Simulation summary

## reaction Ru(CH2CHCHCH2)(PhEt)* → Ru(cyclo[C(CHCH3)CHCHCHCHCH])(CH2CHCHCH2)* + H* on Ru(0001) precovered with 7.5 H per nm², 1.59 nm² cell, PhEt: ethylbenzene
harmonic transition-state theory on optB88-vdW//rev-vdW-DF2 results
remark: the same calculation in rev-vdW-DF2 missed its lab check on clean surfaces' barriers; a bond is so stretched that an adsorbate may be little more than its pieces; may be too fast, as any rise to the separated fragments isn't counted
log10 kf(200 °C) in s⁻¹: 7.4
log10 kf(300 °C) in s⁻¹: 8.2
log10 kf(400 °C) in s⁻¹: 8.8

## H transfer from adsorbed CH3CH2I to the surface, leaving adsorbed CH3CHI, on Rh(111) already bearing 1.9 MeCp ligands per square nanometer, A = 1.57 nm²
harmonic transition-state theory on r2SCAN+rVV10//rev-vdW-DF2 results
remark: the same calculation in rev-vdW-DF2 missed its lab check on clean surfaces' barriers; only an estimate, as no saddle converged; the slab's lower magnetic state isn't used; further bonds break past the saddle
log10 kf(200 °C) in s⁻¹: 8.4
log10 kf(300 °C) in s⁻¹: 9.0
log10 kf(400 °C) in s⁻¹: 9.5